DFT results

r2SCAN on HSE06 geometries gives a Ti–H defect pair (Ti_Hf–Hᵢ) in HfO₂ (hafnium oxide) (#29) (charge 0, spin 1/2, about C1 symmetry, nucleus: Hf with 7 O at 2.03 to 2.23 Å, 3.89 Å from the atom with the most spin) (remark: the electron may be partly the host's own) a Voronoi atomic spin population ρ of 0.004 electrons. DD-PBE0 on HSE06 geometries predicts that a Mg–P defect pair (Mg_Si–P_C) in 4H-CSi (#186) (4H polytype, charge +1, spin 1, on the quasi-cubic site of C and the quasi-cubic site of Si, about Cs symmetry, nucleus: P with 3 Si at 2.14 to 2.16 Å and 1 Mg at 2.36 Å, part of the defect, 3.19 Å from the atom with the most spin) has a Voronoi atomic spin population ρ of 0.134 electrons.